DFT results

Within RPBE//r2SCAN+rVV10, the etch step (*Si)SiHF2 → *SiF + SiHF(g) (SiHF leaving) on Si(111):H with one H per top Si (1.15 nm² cell) (remark: r2SCAN+rVV10 missed its lab check on desorption) is found to have a ΔE to the separated products of 2.25 eV.

The reaction O-[C3H9Si]* + HfCp2Me2 → O-Hf(C5H5)2Me* + [C3H9Si]Me (HfCp2Me2 = bis(cyclopentadienyl)dimethylhafnium) at a full inhibitor layer of (dimethylamino)trimethylsilane (bound by SiMe3(NMe2) + H* → SiC3H9* + C2H7N; 2.8 per nm²) on non-crystalline SiO$_2$ with 4.1 surface OH groups per square nanometer (1.45 nm² cell) was studied in optB88-vdW//r2SCAN+rVV10 (remark: not checked against measurements; one patch of a glass that a learned potential made; the slab has a lower form), where its final-state energy with products adsorbed, relative to reactants at infinite separation equals -0.43 eV and its reaction energy from the separated reactants to the separated products equals -0.74 eV.

Within RPBE//r2SCAN+rVV10, the reaction MoCp2H2 → MoH(C5H5)2* + H* (MoCp2H2 = bis(cyclopentadienyl)dihydridomolybdenum) on bare Pt(111) (1.07 nm² cell) (remark: not checked against measurements; its electronic state is in doubt) is found to have a final-state energy with products adsorbed, relative to reactants at infinite separation of -0.13 eV.

Within r2SCAN+rVV10//rev-vdW-DF2, the TiI₄* + AlH₃* ⟶ AlH₃I* + TiI₃* step at the Al-terminated γ-TiAl (110) slab (remark: this method puts whole depositions too far uphill; the energy of spin polarization is rev-vdW-DF2's; an adsorbed state has a lower form, perhaps behind a barrier; a bond is so stretched that an adsorbate may be little more than its pieces; the slab's lower magnetic state isn't used) is found to have a ΔE$_{rxn}$ (species adsorbed separately) of -2.16 eV.

The reaction MoCl5 → MoCl4* + Cl* at a full inhibitor layer of butanal (bound by butanal → C4H7O* + ½ H2; 5.6 per nm²), less one molecule per cell, on bare TiN(100) (1.78 nm² cell) was studied in optB88-vdW//r2SCAN+rVV10 (remark: not checked against measurements; a product has no bond to the surface, and might desorb; its electronic state is in doubt), where its final-state energy with products adsorbed, relative to reactants at infinite separation equals -2.08 eV.

Within HSE06-D3(BJ)//r2SCAN+rVV10, the reaction Ge2H6(g) → GeH3* + GeH3* (dissociative adsorption; GeH3 goes to the Si atom and GeH3 to the Ge atom) at the two atoms of one dimer (bare Si and bare Ge) on otherwise H-covered Si0.5Ge0.5(001)-2×1, strained to the lattice of Si (−2.0%) (2.36 nm² cell) (remark: not checked against measurements; one random arrangement of the alloy; other bonds change too; the product isn't quite the equation's) is found to have a reaction energy with the separated reactants as the zero of energy, to the product of -1.17 eV.

the reaction Ni(Me-amd)2* + H* → Ni(Me-amd)* + HMe-amd* on Ni/Si-terminated NiSi(111) (HMe-amd: N,N'-dimethylacetamidine, Me-amd: N,N'-dimethylacetamidinate) was studied in rev-vdW-DF2 (remark: this method puts whole depositions too far uphill), where its ΔE$_{rxn}$ (species adsorbed separately) equals -0.93 eV.

The reaction Hf(OtBu)4 → Hf(OtBu)3* + OtBu* (Hf(OtBu)4 = tetrakis(tert-butoxo)hafnium) at a full inhibitor layer of (dimethylamino)trimethylsilane (bound by SiMe3(NMe2) → SiC5H14N* + ½ H2; 1.9 per nm²), less one molecule per cell, on bare Ru(0001) (1.57 nm² cell) was studied in optB88-vdW//r2SCAN+rVV10 (remark: not checked against measurements), where its final-state energy with products adsorbed, relative to reactants at infinite separation equals -0.32 eV.

the CH$_3$CC + O → CH$_2$CC + OH reaction with all species adsorbed on W(110) was studied in optB88-vdW//rev-vdW-DF2 (remark: not checked against measurements), where its ΔE$_{rxn}$ (species adsorbed separately) equals 1.45 eV.

splitting of surface-bound SiHOC(CH$_3$)(CHC(CH$_3$)(O)) into acac* and SiH* on the Co/Si-terminated (100) facet of CoSi (acac: acetylacetonate) was studied in rev-vdW-DF2 (remark: not checked against measurements), where its ΔE$_{rxn}$ (species adsorbed separately) equals 0.42 eV.

the reaction Mo(cyclo[C(CH2)CHCHCHCHCH])(PhMe)* → Mo(PhMe)* + cyclo[C(CH2)CHCHCHCHCH]* on Mo(110) was studied in RPBE//rev-vdW-DF2 (remark: this method puts whole depositions too far uphill), where its ΔE$_{rxn}$ (species adsorbed separately) equals -0.74 eV.

SiH* + * → H* + Si* on Ir(111), with * a surface site was studied in RPBE//rev-vdW-DF2 (remark: not checked against measurements), where its ΔE$_{rxn}$ (species adsorbed separately) equals 0.11 eV.

the reaction CHC* → CH* + C* on Si-terminated C49-TiSi2(021) (axes a < c < b) was studied in r2SCAN+rVV10//rev-vdW-DF2 (remark: not checked against measurements), where its ΔE$_{rxn}$ (species adsorbed separately) equals -0.90 eV.

Within RPBE//rev-vdW-DF2, the step AlF* + H* ⟶ HF* + Al* on the mixed Al/Ir-terminated IrAl(110) slab (remark: this method puts whole depositions too far uphill) is found to have a ΔE$_{rxn}$ (species adsorbed separately) of 2.68 eV.

Within optB88-vdW//r2SCAN+rVV10, the reaction WF6 → WF5* + F* at a full inhibitor layer of bis(dimethylamino)dimethylsilane (bound by SiMe2(NMe2)2 + H* → SiC4H12N* + C2H7N; 1.8 per nm²) on non-crystalline Al$_2$O$_3$ with 7.2 surface OH groups per square nanometer (1.11 nm² cell) (remark: not checked against measurements; a product has no bond to the surface, and might desorb; a surface atom is drawn up, over an unknown barrier; one patch of a glass that a learned potential made; other bonds change too; the slab has a lower form) is found to have a final-state energy with products adsorbed, relative to reactants at infinite separation of -2.27 eV.

The reaction Si-O + NH3 → Si-NH2 + H-O of one molecule with one Si-O bond in organosilicate glass (SiCOH) with 25% of its bridges as Si-CH$_2$-Si (Si$_{32}$C$_{16}$O$_{48}$H$_{32}$ model) (at one 1.62 Å bond picked as typical, with the attacked Si bonded to 4 O, and the leaving O to 2 Si at an angle of 144° to the bond) was studied in r2SCAN+rVV10 (remark: this method missed its lab check on reaction energies; the glass is a bond-switching model), where its overall reaction energy from the free gas molecule and guest-free glass to the product (negative if downhill) equals 1.12 eV.

the reaction Cu(hfac)(cod)* + O* → Cu(CF3C(O)CC(CF3)O)(cod)* + OH* on Cu(111) (cod: 1,5-cyclooctadiene, hfac: hexafluoroacetylacetonate) was studied in optB88-vdW//rev-vdW-DF2 (remark: this method puts whole depositions too far uphill), where its ΔE$_{rxn}$ (species adsorbed separately) equals -0.16 eV.

the reaction CH3N* → CH2N* + H* on Si-terminated ZrSi2(021) (axes c < a < b) was studied in r2SCAN+rVV10//rev-vdW-DF2 (remark: not checked against measurements), where its ΔE$_{rxn}$ (species adsorbed separately) equals 0.21 eV.

Within PBE0-D3(BJ) on r2SCAN+rVV10 geometries, the reaction Ge-S + H2O → Ge-OH + H-S of one molecule with one Ge-S bond in GeS$_2$ in non-crystalline form (mean over 3 typical bonds) (remark: the same calculation in r2SCAN+rVV10 missed its lab check on reaction energies; a learned potential made the glass) is found to have an overall reaction energy from the free gas molecule and guest-free glass to the product (negative if downhill) of 0.44 eV.

The reaction Si-C + H2 → Si-H + H-C of one molecule with one Si-C bond in non-crystalline SiC hydrogenated to 42 at.% H (cell formula Si$_{40}$C$_{44}$H$_{60}$) (at one 1.88 Å bond picked as typical, with the attacked Si bonded to 1 H and 3 C, and the leaving C to 2 H and 2 Si at angles of 108°, 111° and 112° to the bond) was studied in r2SCAN+rVV10 (remark: this method missed its lab check on reaction energies; the glass is a bond-switching model), where its overall reaction energy from the free gas molecule and guest-free glass to the product (negative if downhill) equals 0.23 eV.

Within ωB97M-V//r2SCAN+rVV10, the reaction OH* + BuNH2 → C4H10N* + H2O (BuNH2 = butylamine) on amorphous HfO2 with 6.7 OH per nm² (1.19 nm² cell) (remark: not checked against measurements; one patch of a glass that a learned potential made) is found to have a final-state energy with products adsorbed, relative to reactants at infinite separation of -0.28 eV, a reaction energy from the separated reactants to the separated products of 0.47 eV and a product desorption energy of 0.76 eV.

The etch step SF4(g) → F (on 1 Ga) + SF3 (on 1 Ga and 1 N) (SF4 breaking its S-F bond) on bare GaN(10-10) (0.99 nm² cell) was studied in RPBE//r2SCAN+rVV10 (remark: not checked against measurements), where its product energy minus the sum of the isolated reactant energies equals -1.18 eV.

The reaction SiH4 → SiH3* + H* on H-passivated Ge(100)-2×1 with each dimer atom bonded to one H (1.28 nm² cell) was studied in HSE06-D3(BJ)//r2SCAN+rVV10 with a ωB97M-V cluster correction (remark: not checked against measurements), where its final-state energy with products adsorbed, relative to reactants at infinite separation equals -0.20 eV.

The reaction Ru(tmm)(CO)3 → Ru(tmm)(CO)2* + CO (Ru(tmm)(CO)3 = tricarbonyl(trimethylenemethane)ruthenium) at a full inhibitor layer of (dimethylamino)trimethylsilane (bound by SiMe3(NMe2) + H* → SiC3H9* + C2H7N; 2.0 per nm²), less one molecule per cell, on (0001) surface of β-Si$_3$N$_4$ with 6.0 OH and 6.0 NH groups per square nanometre (1.50 nm² cell) was studied in rev-vdW-DF2//r2SCAN+rVV10 (remark: not checked against measurements; the slab has a lower form), where its final-state energy with products adsorbed, relative to reactants at infinite separation equals 0.74 eV and its reaction energy from the separated reactants to the separated products equals 0.86 eV.